DFT results

Within DFT-HSE06, oxygen vacancy near the a-Al2O3/a-SiO2 interface (0.5 Å into the amorphous SiO2 from interface 1, total charge +1, reaction: H in the O vacancy → the vacancy + H on a nearby anion) (remark: one path at one site in one model; more than one step, with one saddle converged; the products have a lower arrangement; not checked against measurements) is found to have an energy of the transition state relative to the final state of 0.42 eV.

The reaction SiH3CH3(g) → SiH2CH3* + H* (dissociative adsorption) at two neighbouring rebonded atoms at a step's foot (bare Si and bare Si) on clean Si(001)-2×1 with rebonded SB steps (4.73 nm² cell) was studied in rev-vdW-DF2//r2SCAN+rVV10 (remark: r2SCAN+rVV10 missed its lab check on barriers; a structure isn't fully relaxed; its electronic state is in doubt; the steps were kept buckled, though a level form with spins is lower in some methods), where its ΔE‡_rev equals 1.88 eV.

Within HSE06-D3(BJ)//r2SCAN+rVV10 with a CCSD(T) cluster correction, the etch step (*O)3Sn(OH) + HF(g) + H2O(g) → (*O)3SnF + H2O(g) + H2O(g) (HF replacing OH, with H2O as the proton's relay; Sn in place of the reacting Si atom) on hydroxylated (101) face of α-cristobalite (SiO2) bearing 4.9 Q³ silanols per nm² (1.63 nm² surface cell) (remark: r2SCAN+rVV10 missed its lab check on barriers; a barrierless path may exist; a higher saddle may lie on the way; the saddle covers only a later part of the step; the saddle covers only part of the step) is found to have an energy barrier for the back reaction from the adsorbed product complex of 0.13 eV.

Within DFT-r2SCAN, a threefold-coordinated Ga with a dangling bond, bonded to two As and one O, near the interface of Al2O3 on the Ga-terminated GaAs(001) surface (0.5 Å into the GaAs from interface 2, the lower cation-terminated (001) face of GaAs against Al2O3, total charge 0, reaction: Ga• + NH3 → Ga-NH2 + H) (remark: one path at one site in one model; the released atom ends up bonded, not free; not checked against measurements) is found to have an energy of the transition state relative to the final state of 0.39 eV.

Within r2SCAN+rVV10, the etch step *Zn + *SH + HBr(g) → *Zn-Br + H2S(g) (HBr turning SH into H2S) on zinc-blende ZnS(110), with one H2S for each top Zn, a third of them split into SH and H (1.22 nm² surface cell) (remark: not checked against measurements; a barrierless path may exist; the product is barely a minimum; the reference surface relaxed to a lower form; the saddle covers only part of the step) is found to have an energy barrier of the back reaction from the adsorbed products of 0.01 eV.

The etch step (*C)2SiF2 + HF(g) + H2O(g) → (*C)SiF3 + *CH + H2O(g) (HF breaking the Si-C back bond, with H2O as the proton's relay; once the site has reacted with 1 HF) on (0001) face of 4H-SiC with one hydrogen atom bonded to every surface silicon atom (0.98 nm² surface cell) was studied in HSE06-D3(BJ)//r2SCAN+rVV10 (remark: r2SCAN+rVV10 missed its lab check on barriers; on the hexagonally stacked one of this polytype's two terraces; other bonds change too), where its energy barrier for the back reaction from the adsorbed product complex equals 2.79 eV.

The etch step SF4(g) → F (on 2 Sr) + F (on 3 Sr and 1 Ti) + SF2 (on 2 O and 2 Sr) (SF4 breaking its S-F bond) on tetragonal SrTiO3(001) (clean, SrO-terminated) (1.21 nm² surface cell) was studied in HSE06-D3(BJ)//r2SCAN+rVV10 (remark: not checked against measurements; the path starts from an adduct; the saddle covers only a later part of the step; the saddle covers only part of the step), where its activation barrier in the reverse direction equals 2.11 eV.

Within DFT-HSE06, a threefold-coordinated N with a dangling bond (bonded to three Ga) near Si3N4/GaN interfaces on polar GaN faces (1.0 Å into the GaN from interface 2, the N face, (000-1), of GaN against Si3N4, total charge +1, reaction: N-H + H on an anion → bare N + H2) (remark: one path at one site in one model; the bonds that change differ from those named; the end was held apart, and is no minimum; the H2 is bound to the site; a doubtful saddle; no saddle lies above both ends; more than one step, with one saddle converged; a lower spin state wasn't relaxed; not checked against measurements) is found to have an energy of the transition state relative to the final state of 0.00 eV.

Within RPBE, a regular In-O bond near the interface of amorphous Al2O3 on amorphous InGaZnO4 (3.3 Å into the amorphous InGaZnO4 from interface 2, total charge 0, reaction: In-O + H2 → In-H + H-O) (remark: one path at one site in one model; may include a change elsewhere in the stack; the products have a lower arrangement; not checked against measurements) is found to have an energy of the transition state relative to the final state of 0.11 eV and a ΔE = E_final − E_initial of 0.90 eV.

Within RPBE, a Si dangling bond (backed by three Si, a model of the Pb1 centre) near the interface of Si(001)/Si4O5N2 interface (1.0 Å into the Si from interface 2, total charge 0, reaction: Si• + H2O → Si-OH + H) (remark: one path at one site in one model; the bonds that change differ from those named; the released atom ends up bonded, not free; not checked against measurements) is found to have an energy of the transition state relative to the final state of 0.39 eV.

Within DFT-HSE06, near-interface O vacancy in Al2SiO5/GaN(0001) (5.0 Å into the amorphous Al2SiO5 from interface 1, the Ga face, (0001), of GaN against Al2SiO5, total charge +1, reaction: H in the O vacancy → the vacancy + H on a nearby anion) (remark: one path at one site in one model; the products have a lower arrangement; not checked against measurements) is found to have an energy of the transition state relative to the final state of 0.45 eV and a ΔE = E_final − E_initial of 1.95 eV.

Within RPBE, a threefold-coordinated Si atom with one dangling bond and three O neighbours, near the interface between SiO2 and Si0.75Ge0.25(001) strained to the Si lattice (3.6 Å into the amorphous SiO2 from interface 2, total charge 0, reaction: Si-F + H2O → Si-OH + HF) (remark: one path at one site in one model; the products have a lower arrangement; not checked against measurements) is found to have an energy of the transition state relative to the final state of 0.50 eV and a ΔE = E_final − E_initial of 0.75 eV.